Formula & Space group & Case & Method & Remark & Average electron effective mass [mₑ] & experiment \\
\hline
ordered ScIn₀.₅Ga₀.₅O₃ & R3, No. 146 & - & PW91 & - & 0.43 & - \\
Bi₅Sb₃Te₁₂ & Pm, No. 6 & - & DFT-PBEsol & - & 0.20 & - \\
GeO₆Si₂ & C222, No. 21 & (001) in-plane biaxial strain of -0.8% & DFT-PBE & - & 0.54 & - \\
ordered Mg₀.₅Cd₀.₅Se₀.₂₅Te₀.₇₅ & Fmm2, No. 42 & - & GLLB-SC & - & 0.16 & - \\
ScBi2SbTe6 & R3m & - & PBE+D3(BJ) & doubtful & 0.35 & - \\
In₂O₃ & P3₁21, No. 152 & - & GLLB-SC & - & 0.18 & In2O3 (Ia-3): electron mass 0.3 m_e (density-of-states) \\
ordered Sn₀.₅Si₀.₅C & P6₃mc, No. 186 & ε_[112̄0] = -0.75%, uniaxial & DFT-PBEsol & - & 0.35 & - \\
K2PbSnCl6 & P4/mmm & - & DFT-PBE & - & 0.24 & - \\
Al₂LaO₆Y & R32, No. 155 & (0001) in-plane biaxial strain of +2% & DFT-PBEsol & - & 1.49 & - \\
Cd₂N₄WZn & Pc, No. 7 & (001) in-plane biaxial strain of +1.5% & DFT-PBEsol & - & 0.73 & - \\
ordered Sc₀.₄In₀.₄Ga₀.₂N & R3m, No. 160 & (0001) in-plane biaxial strain of -0.75% & BLYP & - & 0.17 & - \\
Ta2O5 & Cmmm & -0.8% uniaxial strain along [100] & GLLB-SC & doubtful & 0.54 & - \\
B₁₂PbSn & P4/mmm, No. 123 & under 12 GPa pressure & GLLB-SC & doubtful & 0.27 & - \\
O₄PbW & I4₁/amd, No. 141 & - & DFT (LDA) & - & 0.87 & - \\
La₃O₆Y & Pm, No. 6 & (001) in-plane biaxial strain of -1% & BLYP & doubtful & 1.81 & - \\
GaAlBAs3 & C2221 & - & DFT-PBE & - & 0.31 & - \\
Ga₄N₆ScY & Cm, No. 8 & - & DFT-r2SCAN & - & 0.48 & - \\
AlB₆N₇ & Fmm2, No. 42 & - & r2SCAN+D3(BJ) & - & 0.51 & - \\
2H-CuAlO2 & P63/mmc & - & DFT-PBE & - & 0.66 & - \\
InNbO₄ & Cmmm, No. 65 & - & DFT (LDA) & - & 0.63 & - \\
ordered Mg₀.₅Zn₀.₅Se & R3m, No. 160 & - & RPBE+U & - & 0.15 & - \\
HfSnGe2O8 & I-4 & -0.8% uniaxial strain along [001] & DFT-PBEsol & - & 0.28 & - \\
AlInO₃ & R3m, No. 160 & (112̄0) in-plane biaxial strain of -2% & r2SCAN+rVV10 & - & 0.29 & - \\
wurtzite MgS & P6₃mc, No. 186 & - & DFT-r2SCAN & - & 0.28 & - \\